compound; symmetry; system; method; remark; result; experiment
TiVSi4; P21/m; (010) surface, 7.1 Å film; DFT-LDA; doubtful: it includes the strain energy of another functional's geometry; surface energy 1.9 J/m2; -
Si3GeSn2(010) surface; Imm2; 8.3 Å thick hydrogen-passivated film; r2SCAN meta-GGA; -; electron affinity 3.7 eV; -
Li2Mg; Cmcm; (100) surface, 12.2 Å film; r2SCAN meta-GGA; -; surface energy 0.6 J/m2; -
magnesium mercury zinc sulfide MgHgZn3S5; Cm; V_Zn^× (site 1 of 3), 30 atoms/cell; SCAN; doubtful: the moment doesn't fit the electron count, so bands are partly filled on this k-mesh; "net spin moment of the cell 1 μB; largest spin moment on one atom 0.168 μB"; -
intermetallic LuCu5; F-43m; Fe_Cu (16-fold site), 1 out of 20; DFT (PBEsol); doubtful: it includes the strain energy of another functional's geometry; substitution energy 1.2 eV; -
zirconium cobalt trihydride; Cmcm; -; DFT (PBE); -; volume 8 Å³/atom; -
β-YPS(110) surface; C2/m; thickness t = 5.4 Å; DFT (PBE); -; electron affinity 2.3 eV; -
GeCu2O4(101) surface; I-42m; thickness t = 4.1 Å; BLYP; doubtful: it includes the strain energy of another functional's geometry; surface energy 0.4 J/m2; -
zinc-blende gallium mononitride(110) surface; -; thickness t = 8.0 Å; PBE0@PBE; -; computed smallest direct gap 3.524 eV; bulk GaN (zincblende, F-43m): band gap 3.3 eV (low temperature)
In3GaGeTe5; C2; -; DFT (PBEsol); -; density of states within about 0.4 eV of the Fermi level 0.396 states/eV per atom; -
tantalum tungsten nitride TaW2N3; R32; +2% biaxial strain in the (0001) plane; r2SCAN meta-GGA; -; density of states within about 0.4 eV of the Fermi level 0.455 states/eV per atom; -
tungsten molybdenum silicide WMoSi4; C2/m; (110) facet, thickness t = 6.0 Å; DFT (PBE); -; "mean distance to the nearest neighbour 2.537 Å; distance between the film's outermost nuclei 4.656 Å; shortest distance between two atoms 2.520 Å"; -